Calculated properties

bare bixbyite-type Y<sub>2</sub>O<sub>3</sub>(111), reaction YCl3(py)* + pyridine(g) → YCl3(py)2* (py = pyridine) at a top Y atom (originally bonded to 5 O), 1.94 nm² surface cell by HSE06-D3(BJ)//r2SCAN+rVV10 (remark: not checked against measurements; a state may be metastable) → ΔE<sub>rxn</sub> for the ligand-uptake step -0.65 eV
(-111) facet of HfF<sub>4</sub>, top Hf atom (originally bonded to 6 F) carrying 3 OCH3 (the surface has 3 F fewer), 1.78 nm² surface cell by r2SCAN+rVV10 → Bader charge q of the hafnium atom 2.75 e, total Bader charge of the ligands -1.80 e, outward displacement of the Hf atom 0.02 Å, length of the shortest bond between Hf and a surface atom 2.12 Å, residual coordination number of the Hf atom to the surface 3
hydroxylated α-Al<sub>2</sub>O<sub>3</sub>(0001) surface with 15.3 bridging OH groups per nm², C atom (in C2H5Al; bonded to 2 H and Al) of the adsorbed product of the step O-AlMe2* + O → O-AlMe(CH2)* + OH (earlier: AlMe3 monomer binds at O-H and loses Me as CH4), coverage 0.73 × 10¹⁴ cm⁻² by r2SCAN ΔSCF on r2SCAN+rVV10 geometries (remark: not checked against measurements; the product may have lower forms; less sure, as electrons probably drifted into a level that the hole pulls down; about the mean of a spin-split line) → shift in C 1s binding energy from that of C bonded to 3 H and Al in gaseous trimethylaluminum (TMA) -1.45 eV, screening contribution to the C 1s CLS relative to gas-phase trimethylaluminum (C bonded to 3 H and Al) -1.07 eV
reaction AlH(EtCp)* → AlH* + (EtCp)* on Al-terminated Ni2Al3(10-11) by r2SCAN+rVV10//rev-vdW-DF2 (remark: this method puts whole depositions too far uphill) → reaction energy with each species adsorbed separately -0.77 eV
Nb(110) clean surface, reaction ZnEt2 → ZnEt* + Et* (dissociative adsorption), 1.23 nm² surface cell by rev-vdW-DF2//r2SCAN+rVV10 (remark: r2SCAN+rVV10 missed its lab check on barriers) → forward reaction barrier from the adsorbed state 0.07 eV, ΔE<sub>TS</sub> with reactants at infinite separation as reference -1.42 eV, reverse reaction barrier 1.05 eV
an O vacancy with added 2 H near the interface of orthorhombic Hf0.5Zr0.5O2(100) on amorphous Al2O3, 0.0 Å into the amorphous Al2O3 from interface 1 by HSE06 hybrid DFT (remark: one site in one model) → total spin magnetic moment (q = +1) 1 μB, Hirshfeld spin moment of the Zr atom carrying the most spin, charge state +1 0.38 μB
α-quartz silicon dioxide (space group P3<sub>2</sub>21), (Al<sub>Si</sub>–Li<sub>i</sub>) defect complex, charge -1, spin 1/2, about C1 symmetry, nucleus: O with 2 Si at 1.60 to 1.63 Å, 3.34 Å from the atom with the most spin by PBEsol on HSE06 geometries (remark: this charge is never the stable one) → isotropic hyperfine parameter a for ¹⁷O -105 MHz, anisotropic ¹⁷O hyperfine coupling constant b (A∥ = a + 2b) -4.31 MHz, e²qQ/h for ¹⁷O -5.60 MHz, Voronoi spin population of the atom 0.064 electrons
the aqueous cleavage of the Ge-Si bond of Ge(SiH3)(OH)2-SiH3 (a cluster model of SiGe) by HF, 6 further explicit waters, etchant at 1 mol/L, associative path by LC-ωPBE-D3(BJ)/SMD//B3LYP-D4 (remark: this method missed its lab check; ωB97M-V's barriers for Ge and SiGe are far above those from measured etch rates) → maximum Gibbs energy rise from the reactants or any minimum to a later transition state at 25 °C 160.4 kJ/mol, log₁₀(k<sub>TST</sub>/s⁻¹) per bond (25 °C, [etchant] = 1 M) -15.3
Si<sub>4</sub>O<sub>5</sub>N<sub>2</sub> in the amorphous state, reaction Si-N + H2 → Si-H + H-N of one molecule with one Si-N bond, one representative scissile bond of 1.74 Å making angles of 115° and 126° at N, first shells: 2 O and 2 N around the attacked Si, 3 Si around the leaving N by r2SCAN+rVV10 (remark: this method missed its lab check on reaction energies; a learned potential made the glass) → reaction energy ΔE referenced to the isolated molecule and the bare glass, negative if favorable 0.86 eV
CH<sub>3</sub>CH(CH<sub>3</sub>)OH on Ru(0001) with 2.9 TMM nm⁻² preadsorbed, 1.02 nm² cell, tmm: trimethylenemethane by r2SCAN+rVV10//rev-vdW-DF2 (remark: the same calculation in rev-vdW-DF2 missed its lab check on clean surfaces; it binds differently on the clean surface) → ΔE<sub>ads</sub> relative to the clean surface (positive = weaker adsorption) 0.70 eV
(110) surface of germanium with every outermost atom terminated by a single hydrogen atom, etch step (*Ge)(*GeH)2Ge(OH) + H2O(g) + H2O(g) → (*Ge)(*GeH)Ge(OH)2 + *GeH2 + H2O(g) (H2O breaking the Ge-Ge chain bond, with a second H2O as the proton's relay), 1.36 nm² surface cell by HSE06-D3(BJ)//r2SCAN+rVV10 (remark: its k-points omit Γ, so the gap may be too wide) → slab LUMO energy vs. vacuum after reaction, with any gas-phase product removed -2.82 eV
monoclinic zirconium dioxide, Pt<sub>Zr</sub> center, Q = +2, S = 1, ~C1 by PBEsol on HSE06 geometries (remark: a lower, rearranged state exists) → N↑ − N↓ summed over all O atoms 1.42 electrons, N↑ − N↓ summed over all Pt atoms 0.59 electrons, N↑ − N↓ summed over all Zr atoms 0.00 electrons
cubic BN (F-43m) with Sn on 1.56% of the B sites (1.3×10²¹ cm⁻³), periodic array of neutral dopants, at the undoped r2SCAN lattice, no spin-orbit coupling by HSE06 on r2SCAN geometries (remark: not checked against measurements) → Fermi level position above the CBM (pristine host, same electron density, compensating jellium) 0.505 eV
SiOₓ (amorphous, x = 1.75, cell formula Si<sub>40</sub>O<sub>70</sub>), reaction Si-Si + H2 → Si-H + H-Si of one molecule with one Si-Si bond, for the bond with the lowest-energy transition state found by r2SCAN+rVV10 (remark: barely checked against measurements; the glass is a bond-switching model; probably about 0.2 eV too low, to judge by coupled cluster on molecules) → E<sub>a</sub> (from the molecule's lowest state next to the bond) 2.36 eV
aqueous cleavage of the Si-As bond of SiH2(OH)-AsH2 (a cluster model of arsenic-doped silicon) by OH⁻ with N(CH3)4⁺, explicit solvation by 3 extra waters, 1 molar etchant in preassociated form, associative channel by LC-ωPBE-D3(BJ)/SMD//B3LYP-D4 (remark: this method missed its lab check) → maximum Gibbs energy rise from the reactants or any minimum to a later transition state at 25 °C 60.4 kJ/mol, log10 of the per-bond transition state theory rate in s⁻¹ at 25 °C with 1 M preformed etchant complex 2.2
β-silicon nitride, (Va<sub>Si</sub>–H<sub>i</sub>) defect complex, net magnetization 1 μB (q = 0), 0 μB (q = -1) by r2SCAN meta-GGA (remark: from an extrapolated curve; such barriers missed their lab check, and real ones can be far lower) → classical h⁺ capture barrier (CCD curve crossing, q<sub>initial</sub> = -1) 0.00 eV, Marcus barrier for valence-band hole capture by the -1 charge state 0.00 eV
4H-SiC (space group P63mc), Sc on Si's site next to a vacancy of Si, on the quasi-cubic site of Si and the quasi-cubic site of Si, net spin 1 μB at charge 0 and 2 μB at charge -1 by HISS (remark: the same atoms are lower as another defect; the spin is unsure; may be a broken-symmetry spin state; such values missed their lab check) → reorganization energy in charge state 0, from the optimized geometry of charge state -1 0.57 eV, Huang–Rhys factor in charge state 0, starting from the geometry of charge state -1 8.2, effective phonon frequency ħΩ for charge state 0 in the 0/-1 configuration coordinate diagram 64 meV, reorganization energy in charge state -1, from the optimized geometry of charge state 0 0.49 eV, Huang–Rhys factor in charge state -1, starting from the geometry of charge state 0 7.6, effective phonon frequency ħΩ for charge state -1 in the 0/-1 configuration coordinate diagram 58 meV
amorphous In-Ga oxide (In:Ga = 1:5), Ga atom (neighbours O at 1.90, 1.94, 1.95, 2.17 and 2.33 Å; H at 1.58 Å; nearest metal Ga at 2.96 Å; 1.58 Å from the defect) at an O vacancy holding one H (charge -1; as H on metal; the missing O was bonded to 4 Ga; nearest metals Ga at 1.4 Å, Ga at 1.8 Å, Ga at 2.3 Å, Ga at 2.5 Å and Ga at 3.3 Å) by HSE06 on r2SCAN geometries (remark: such values missed their lab check; a learned potential made the glass; it may ionize in a larger cell; metals trap two of the electrons, and in HSE06 such forms are almost never as stable as charge +1) → ⁷¹Ga quadrupolar coupling constant C_Q -34.1 MHz, electric-field-gradient (EFG) asymmetry η 0.07
hydroxylated (001)-oriented monoclinic HfO<sub>2</sub> surface with 7.6 × 10¹⁴ bridging OH/cm², band of the bend of OH bonded to two Hf (the 2nd highest in wavenumber of 3 such; 4 modes per cell), cell area 1.1 nm² by DFT (PBEsol) (remark: not checked against measurements) → out-of-plane IR intensity per cell 130 km/mol
La- and V-codoped o-HfO<sub>2</sub> (Pca2₁), La at 6.25% and V at 6.25% of the cation sublattice, zero stress, single Hf<sub>28</sub>La<sub>2</sub>V<sub>2</sub>O<sub>64</sub> SQS cell, homogeneous polarization switching with polar and spacer layers interchanged by r2SCAN+rVV10 (remark: not checked against measurements) → ΔE between final and initial polarization states, E<sub>final</sub> − E<sub>initial</sub>, with dopants kept on their original sites 5.1 meV per formula unit, P<sub>sp</sub> (half the switching charge along c) 43.6 μC/cm²
N-substituted ZnTe (F-43m, 1.56% N occupancy on the Te site, 2.8×10²⁰ cm⁻³), regular array of uncharged dopant atoms, r2SCAN+rVV10-optimized cell of the undoped host, spin-orbit effects omitted by TASK on r2SCAN geometries (remark: not checked against measurements) → ΔE<sub>V</sub> on doping (host-core aligned) -0.005 eV, Bloch character retained by the valence band edge 97 %, N character of the VBM 0.8 %
hydroxylated wurtzite ZnO(10-10), with 3.0 terminal OH, 3.0 bridging OH and 3.0 H2O per nm², Ti atom (in C9H21O3Ti; bonded to 3 O, and to O of the surface) of the adsorbed product of the step O-H* + Ti(OiPr)4 → O-Ti(OiPr)3* + iPrOH, coverage 0.75 per nm² by r2SCAN on r2SCAN+rVV10 geometries (remark: the product may have lower forms) → ground-state Bader charge of Ti 2.19 e
amorphous In-Ga-Zn-O (In:Ga:Zn = 2:1:3), O atom (bonded to 1 In and 3 Zn; 3.68 Å from the defect) at interstitial H (charge -1; as H on metal; nearest metals Zn at 1.6 Å, Zn at 1.7 Å, Ga at 2.5 Å, Zn at 2.5 Å and Ga at 3.0 Å) by LAK on r2SCAN geometries (remark: such values missed their lab check; a learned potential made the glass; usually not the lowest form at this charge) → ¹⁷O C_Q 1.78 MHz
the reaction SiF3* → SiF2* + F* on Si/Ti-terminated Ti5Si3(0001) by rev-vdW-DF2 (remark: not checked against measurements; the program warned about an electronic state) → reaction energy with each species adsorbed separately -0.90 eV